Computed values

With DFT-PBE, we obtain for Ce2ZrO6 (P-3m1) a volume of 12.8 Å³/atom.
Calculations on the (0001) surface of Nb3Te4 (P63/m) (7.3 Å film) with DFT-PBE yield a density of electronic states g(E) within roughly 0.2 eV on either side of the Fermi level of 0.719 states/eV per atom.
Calculations on Hf₂NbTa₂C₅ (Imm2) with SCAN (remark: doubtful: it includes the strain energy of another functional's geometry) yield an E_f of -0.84 eV atom⁻¹.
Calculations on the (001) face of stishovite (silica) (film thickness 8.0 Å) with DFT-PBE (remark: doubtful: it includes the strain energy of another functional's geometry) yield a surface formation energy of 2.41 J/m2. Experimentally, SiO2 (phase not stated) has a mean surface energy of 0.3 J/m².